Simulation summary

Formula & System & Functional & Remark & Result \\
\hline
inward diffusion of O at the Cu(100) surface & 1.7 O atoms/nm², from its most stable site on the surface to that up to 2.15 Å deep & rev-vdW-DF2 & - & overall barrier (without zero-point energy) 2.35 eV; zero-point correction to the barrier -0.01 eV; rate prefactor (300 °C) 5.4e+12 s⁻¹ \\
Pt(111) whose terrace holds 0.9 Cl atoms per nm² & etch step *PtCl + *Cl → PtCl2(g) (the Pt is an adatom, and takes Cl from the terrace), A = 1.07 nm² per surface cell & RPBE//r2SCAN+rVV10 & not checked against measurements; its electronic state is in doubt; the open-shell product is less sure; the saddle may be that of another motion & overall barrier (largest rise from any state to a later one, desorption included) 1.83 eV \\
outward diffusion of H at the ferromagnetic Co(0001) surface & 2.1 H atoms/nm², from its most stable site 2.15 to 4.3 Å deep to that up to 2.15 Å deep & RPBE on rescaled rev-vdW-DF2 geometries & - & overall barrier (without zero-point energy) 0.63 eV \\
hydroxylated α-Al₂O₃(0001) surface (15.3 bridging OH nm⁻²) & reaction O-H* + W(NtBu)2(NMe2)2 → O-W(NtBu)2(NMe2)* + HNMe2 (first ligand exchange), lateral cell area of 1.37 nm² & HSE06-D3(BJ)//r2SCAN+rVV10 & r2SCAN+rVV10 missed its lab check on barriers; a lower path may exist; includes a rearrangement after desorption & overall barrier (largest rise from any state to a later one, desorption included) 0.78 eV \\
Ru(0001) with 6.0 Cl per nm² on its terrace & etch step *RuO3 + *Cl → RuO3Cl(g) (the Ru is an adatom, and takes Cl from the terrace), 1.01 nm² cell & RPBE//r2SCAN+rVV10 & not checked against measurements; a higher saddle may lie on the way; the open-shell product is less sure; the saddle may be that of another motion & overall barrier (largest rise from any state to a later one, desorption included) 2.84 eV \\
out-diffusion of N at the tetragonal MoSi₂(112) surface with Si termination & nitrogen overlayer of 4.8 atoms/nm² (4 per cell), most loosely bound atom migrating from its most stable interstitial site in the top 2.15 Å to its most stable adsorption site, others left adsorbed & rev-vdW-DF2 & not checked against measurements & overall barrier (without zero-point energy) 0.48 eV; zero-point correction to the barrier -0.03 eV; rate prefactor (300 °C) 1e+13 s⁻¹ \\
amorphous HfO2 with 6.7 OH per nm² & etch step *Hf + *OH + HCl(g) + H2O(g) → *Hf-Cl + H2O(g) + H2O(g) (HCl turning OH into H2O, with H2O as the proton's relay), 1.19 nm² cell & RPBE//r2SCAN+rVV10 & not checked against measurements; no saddle was found; one patch of a glass that a learned potential made; the barrier from the intact adsorbed state is unknown & overall barrier (largest rise from any state to a later one, desorption included) 0.22 eV \\
OH/H-terminated Ge(100)-(2×1), one of each per dimer, with all OH groups on the same side of the dimer row & reaction O-H* + Hf(NMe2)4 → O-Hf(NMe2)3* + HNMe2 (first ligand exchange), lateral cell area of 1.28 nm² & HSE06-D3(BJ)//r2SCAN+rVV10 with a ωB97M-V cluster correction & r2SCAN+rVV10 missed its lab check on barriers; no saddle was found; the barrier from the intact adsorbed state is unknown & overall barrier (largest rise from any state to a later one, desorption included) 1.23 eV \\
Si(100)-(2×1):F with one F on each dimer atom & etch step (*Si)2(*SiF)Si• + Cl2(g) → (*Si)2(*SiF)SiCl + Cl(g) (the dangling bond taking Cl from Cl2), A = 1.18 nm² per surface cell & RPBE//r2SCAN+rVV10 & r2SCAN+rVV10 missed its lab check on barriers; no saddle was found; other bonds change too; semilocal DFT tends to lower or remove radicals' barriers; the barrier from the intact adsorbed state is unknown; the path was followed in a higher electronic state & overall barrier (largest rise from any state to a later one, desorption included) 1.35 eV \\
Re(0001) whose terrace holds 1.0 Br atoms per nm² & etch step *ReBr + *Br → ReBr2(g) (the Re is an adatom, and takes Br from the terrace), A = 1.05 nm² per surface cell & RPBE//r2SCAN+rVV10 & not checked against measurements; a higher saddle may lie on the way; the open-shell product is less sure & overall barrier (largest rise from any state to a later one, desorption included) 4.92 eV \\
H-covered 4H-SiC(11-20) & reaction H(g) + H* → H2(g) (abstraction by a radical) at a surface Si atom, 1.07 nm² cell & HSE06-D3(BJ)//r2SCAN+rVV10 & r2SCAN+rVV10 missed its lab check on barriers; no saddle was found & overall barrier (largest rise from any state to a later one, desorption included) 0.08 eV \\
outward diffusion of B at the Al/Ni-terminated NiAl(110) surface & 1.4 B atoms/nm², from its most stable site 2.15 to 4.3 Å deep to that up to 2.15 Å deep & RPBE on rescaled rev-vdW-DF2 geometries & not checked against measurements; a whole plane shifted sideways, so it may depend on the slab's size & overall barrier (without zero-point energy) 0.09 eV \\
B in-diffusion at Mo(321) (stepped surface) & boron at 1.8 atoms per nm², moving from its lowest energy minimum at depths up to 2.15 Å to its lowest at depths of 2.15 to 4.3 Å & RPBE on rescaled rev-vdW-DF2 geometries & not checked against measurements & overall barrier (without zero-point energy) 1.85 eV \\
outward diffusion of O at the Rh(100) surface & the most weakly bound atom of an adsorbed layer of 10.4 O atoms/nm² (6 per cell), with the others left on the surface, from its most stable site up to 2.15 Å deep to that on the surface & RPBE on rescaled rev-vdW-DF2 geometries & not checked against measurements; the layer reconstructs the surface, and other reconstructions may be lower & overall barrier (without zero-point energy) 0.17 eV \\
outward diffusion of N at the Al/Ir-terminated IrAl(110) surface & 2.0 N atoms/nm², from its most stable site 2.15 to 4.3 Å deep to that up to 2.15 Å deep & RPBE on rescaled rev-vdW-DF2 geometries & not checked against measurements; a whole plane shifted sideways, so it may depend on the slab's size & overall barrier (without zero-point energy) 0.34 eV \\
outward migration of atomic oxygen at the silicon-terminated (111) surface of CoSi₂ & 2.0 O atoms/nm², from the most stable subsurface site within 2.58 Å of the surface to the most stable surface site & r2SCAN+rVV10 on rescaled rev-vdW-DF2 geometries & not checked against measurements; the thin clean slab is slightly more stable with its upper planes slid & overall barrier (without zero-point energy) 0.67 eV \\
α-cristobalite SiO2(101) with 4.9 single silanols per nm² & reaction O-SiMe2(NMe2)* + OH → O-SiMe2(NMeCH2)* + H2O (hydrogen abstraction by a radical; following O-H* + SiMe2(NMe2)2 → O-SiMe2(NMe2)* + HNMe2; the grafted Si is bonded to one O of the surface), 1.63 nm² cell & rev-vdW-DF2//r2SCAN+rVV10 & not checked against measurements; no saddle was found & overall barrier (largest rise from any state to a later one, desorption included) 0.26 eV \\
Nb(110) whose terrace holds 3.3 Br atoms per nm² & etch step *NbBr2 + *Br → NbBr3(g) (the Nb is an adatom, and takes Br from the terrace), A = 1.23 nm² per surface cell & rev-vdW-DF2//r2SCAN+rVV10 & not checked against measurements; the open-shell product is less sure & overall barrier (largest rise from any state to a later one, desorption included) 5.57 eV \\
H diffusing outward at the Si-terminated (111) surface of TiSi₂ in the C54 structure & axes a < b < c, 1.5 H atoms/nm², from its most stable site up to 2.15 Å deep to that on the surface & rev-vdW-DF2 & not checked against measurements; the clean surface is partly reconstructed & overall barrier (without zero-point energy) 0.01 eV; zero-point correction to the barrier -0.02 eV; rate prefactor (300 °C) 8.8e+12 s⁻¹ \\
outward diffusion of O at the W(110) surface & 1.8 O atoms/nm², from its most stable site 2.15 to 4.3 Å deep to that on the surface & BEEF-vdW on rescaled rev-vdW-DF2 geometries & - & overall barrier (without zero-point energy) 0.57 eV \\
amorphous Ta₂O₅ with 4.7 OH groups per square nanometer & reaction O-H* + ZrCp(NMe2)3 → O-Zr(C5H5)(NMe2)2* + HNMe2 (first ligand exchange), lateral cell area of 1.27 nm² & rev-vdW-DF2//r2SCAN+rVV10 & r2SCAN+rVV10 missed its lab check on barriers; no saddle was found; one patch of a glass that a learned potential made; the barrier from the intact adsorbed state is unknown & overall barrier (largest rise from any state to a later one, desorption included) 0.85 eV \\
α-AlF₃(011̄2) decorated with a single added AlF₃ unit & ligand transfer F* + HCOOH → HCOO* + HF, which hands HCOO to the added Al atom (originally bonded to 5 F), A = 1.92 nm² per surface cell & ωB97M-V//r2SCAN+rVV10 & r2SCAN+rVV10 missed its lab check on barriers; a higher saddle may lie on the way; a lower path may exist; the barrier may be largely the molecule's release from another site; the product has a lower form & overall barrier (largest rise from any state to a later one, desorption included) 2.60 eV \\
N migration toward the Ni/Si-terminated (111) face of NiSi from just beneath it & axes b < a < c, 1.3 N atoms/nm², from its most stable site 2.15 to 4.3 Å deep to that up to 2.15 Å deep & BEEF-vdW on rescaled rev-vdW-DF2 geometries & not checked against measurements; a whole plane shifted sideways, so it may depend on the slab's size & overall barrier (without zero-point energy) 0.85 eV \\
migration of the N atom deeper into IrSi at its Si-terminated (011) surface & axes b < a < c, 1.3 N atoms/nm², from its most stable site up to 2.15 Å deep to that 2.15 to 4.3 Å deep & r2SCAN+rVV10 on rescaled rev-vdW-DF2 geometries & not checked against measurements; a whole plane shifted sideways, so it may depend on the slab's size & overall barrier (without zero-point energy) 1.27 eV \\